At the DFT-HSE06 level, monoclinic GdICl2 [P2_1/m, No. 11] shows a calculated band gap Eg of 3.46 eV.

At the GW (G0W0@r²SCAN) level, hexagonal ordered InTe0.5Se0.5 [P-6m2, No. 187] (start: r²SCAN) shows a calculated band gap Eg of 0.99 eV.